Relaxed structures from a DFT study of the reaction CuI* → Cu* + I* on Al-terminated θ-CuAl2(001) precovered with 6.2 C2H5 per nm²

They can include metastable forms and reference structures, such as a clean host or a free molecule. Learned potentials proposed many of the starting structures, and made any amorphous part.

A slab (Al64C18Cu24H45), relaxed in rev-vdW-DF2 with the first 48 atoms held:
151
Lattice="12.0884 0 0 0 12.0884 0 0 0 25" pbc="T T F"
Al 3.979 0.957 6
Al 10.023 0.957 6
Al 0.957 2.065 6
Al 7.001 2.065 6
Al 5.088 3.979 6
Al 11.132 3.979 6
Al 2.065 5.088 6
Al 8.11 5.088 6
Al 3.979 7.001 6
Al 10.023 7.001 6
Al 0.957 8.11 6
Al 7.001 8.11 6
Al 5.088 10.023 6
Al 11.132 10.023 6
Al 2.065 11.132 6
Al 8.11 11.132 6
Cu 0 0 7.218
Cu 6.044 0 7.218
Cu 3.022 3.022 7.218
Cu 9.066 3.022 7.218
Cu 0 6.044 7.218
Cu 6.044 6.044 7.218
Cu 3.022 9.066 7.218
Cu 9.066 9.066 7.218
Al 2.065 0.957 8.435
Al 8.11 0.957 8.435
Al 5.088 2.065 8.435
Al 11.132 2.065 8.435
Al 0.957 3.979 8.435
Al 7.001 3.979 8.435
Al 3.979 5.088 8.435
Al 10.023 5.088 8.435
Al 2.065 7.001 8.435
Al 8.11 7.001 8.435
Al 5.088 8.11 8.435
Al 11.132 8.11 8.435
Al 0.957 10.023 8.435
Al 7.001 10.023 8.435
Al 3.979 11.132 8.435
Al 10.023 11.132 8.435
Cu 0 0 9.653
Cu 6.044 0 9.653
Cu 3.022 3.022 9.653
Cu 9.066 3.022 9.653
Cu 0 6.044 9.653
Cu 6.044 6.044 9.653
Cu 3.022 9.066 9.653
Cu 9.066 9.066 9.653
Al 9.977 6.94 10.743
Al 6.945 8.152 10.741
Al 3.964 0.889 10.752
Al 5.148 3.953 10.756
Al 2.111 5.163 10.757
Al 11.148 10.012 10.769
Al 7.083 2.028 10.861
Al 0.884 2.076 10.853
Al 11.062 4.01 10.901
Al 8.073 5.026 10.881
Al 4.011 7.084 10.903
Al 1.003 8.103 10.881
Al 5.016 10.085 10.887
Al 2.03 11.056 10.868
Al 8.176 11.18 10.851
Al 10.068 0.991 11.03
Cu 3.008 3.018 12.077
Cu 6.035 6.089 12.107
Cu 12.077 6.068 12.093
Cu 9.064 9.058 12.059
Cu 6.117 0.029 12.151
Cu 0.018 12.042 12.162
Cu 9.077 3.035 12.266
Cu 3.005 9.068 12.264
Al 2.313 0.762 12.933
Al 6.833 9.786 12.944
Al 5.137 2.276 12.974
Al 0.912 3.973 12.979
Al 3.858 5.189 12.968
Al 8.283 6.888 12.966
Al 11.248 8.172 12.996
Al 10.413 10.694 13.399
Al 11.21 2.025 13.514
Al 7.08 4.293 13.544
Al 10.227 4.98 13.545
Al 1.903 7.047 13.526
Al 7.579 1.505 13.639
Al 4.92 7.899 13.606
Al 1.135 10.179 13.648
Al 4.271 11 13.566
H 8.453 11.299 14.833
H 0.889 1.491 15.105
C 9.422 10.851 15.126
H 11.721 0.303 15.329
C 11.892 1.391 15.331
H 8.665 8.802 15.257
H 6.703 5.899 15.447
H 9.259 1.396 15.467
H 4.629 1.481 15.475
H 1.572 4.6 15.481
C 6.846 4.81 15.481
C 10.456 4.935 15.544
C 1.497 6.808 15.492
C 4.651 11.38 15.518
C 8.184 1.623 15.553
H 4.736 4.196 15.574
H 0.41 6.932 15.601
C 4.795 7.749 15.617
C 1.51 10.347 15.629
H 5.748 11.349 15.615
H 8.149 2.713 15.705
H 11.513 4.722 15.754
H 2.397 9.71 15.774
H 1.853 11.375 15.808
H 9.897 11.586 15.789
H 3.057 0.779 15.869
H 9.896 4.066 15.925
H 4.574 6.707 15.895
H 10.567 7.09 15.891
H 3.896 8.326 15.888
C 9.163 9.557 15.887
C 4.143 0.647 16.011
H 7.766 4.642 16.059
C 1.92 5.463 16.085
H 1.957 7.622 16.07
H 6.26 9.294 16.137
C 5.658 4.156 16.185
H 3.013 5.37 16.153
H 8.96 6.422 16.154
H 4.258 10.572 16.152
C 10.032 6.208 16.274
H 6.887 7.652 16.284
H 10.092 9.111 16.258
H 5.847 3.096 16.395
C 5.987 8.268 16.423
H 0.053 8.976 16.532
C 11.645 1.95 16.732
C 0.461 9.986 16.68
H 11.706 10.691 16.68
H 7.599 11.922 16.696
C 7.6 0.928 16.782
H 12.004 2.982 16.835
H 8.512 9.727 16.762
H 6.567 1.24 16.98
H 10.579 1.947 17.007
H 4.346 0.8 17.086
H 5.427 4.647 17.147
H 1.514 5.316 17.102
H 10.238 6.152 17.358
H 0.087 1.342 17.485
H 5.77 8.279 17.506
H 8.188 1.177 17.683
H 0.898 10.008 17.694
